Simulation summary

LAK on r2SCAN geometries run on a-InGaZnO4 (cooling rate 270 K/ps), Ga atom (bonded to 5 O; 2.73 Å from the defect) at an O vacancy (charge 0; the missing O was bonded to 1 Ga and 2 Zn; nearest metals Ga at 1.5 Å, Zn at 1.7 Å, Zn at 1.9 Å, Ga at 2.7 Å and Ga at 2.7 Å) (remark: such values missed their lab check; a learned potential made the glass; includes a lasting rearrangement of the glass; the sign means little, as η is near 1) finished: gallium-71 quadrupolar coupling C_Q = -13.6 MHz
r²SCAN run on alpha-quartz SiO2, Sn-B pair (Sn_Si–B_Si), net charge -1 e finished: net atomic charge from Bader analysis for one O atom 3.1 Å from the center of the defect = -1.46 e, net atomic charge from Bader analysis for one Si atom 3.2 Å from the center of the defect = 3.22 e, net atomic charge from Bader analysis for one Si atom 3.5 Å from the center of the defect = 3.22 e, net atomic charge from Bader analysis for one Si atom 3.7 Å from the center of the defect = 3.22 e, net atomic charge from Bader analysis for one Si atom 3.8 Å from the center of the defect = 3.22 e, net atomic charge from Bader analysis for one Si atom 4.1 Å from the center of the defect = 3.22 e